r2SCAN run on CGaZr3 (space group Cmcm, orthorhombic) finished: magnetic moment per atom = 0.00 μB per atom
r2SCAN run on Y3Pt (space group Pnma) finished: magnetic moment per atom = 0.14 μB per atom
r2SCAN run on Na2CaP2O7 (space group P-1) finished: magnetic moment per atom = 0.00 μB per atom
r2SCANh run on Ag16B8Ga8S31Se (space group P1, triclinic) finished: magnetic moment per atom = 0.00 μB per atom
r2SCAN+rVV10 run on GeHgRb2Te4 (space group I-42m, tetragonal) finished: magnetic moment per atom = 0.00 μB per atom
r2SCAN run on Cu2Mg2Sr (space group C2/m, monoclinic) finished: magnetic moment per atom = 0.00 μB per atom
HSE06 run on Ga10Ge2O19 (space group Cmc21, orthorhombic) finished: magnetic moment per atom = 0.00 μB per atom
r2SCAN run on Sc15MnC8 (space group P3m1) finished: magnetic moment per atom = 0.16 μB per atom
HSE06+D3 run on Al2GeTe (space group I-42d, tetragonal) finished: magnetic moment per atom = 0.00 μB per atom
r2SCAN run on LaNiGeH (space group P4/nmm) finished: magnetic moment per atom = 0.00 μB per atom
r2SCANh run on La12Sb3PO28 (space group C2/m) finished: magnetic moment per atom = 0.00 μB per atom
r2SCAN run on AuIr7N16 (space group P1, triclinic) finished: magnetic moment per atom = 0.00 μB per atom
r2SCAN run on β′-Mg9Si5 finished: magnetic moment per atom = 0.00 μB per atom
r2SCAN+rVV10 run on Cu2GaInSe2Te2 (space group C2, monoclinic) finished: magnetic moment per atom = 0.00 μB per atom
optB86b-vdW run on BiAsSe3 (space group Pnma) finished: magnetic moment per atom = 0.00 μB per atom
HSE06 run on In20La11LuO48 (space group F222, orthorhombic) finished: magnetic moment per atom = 0.00 μB per atom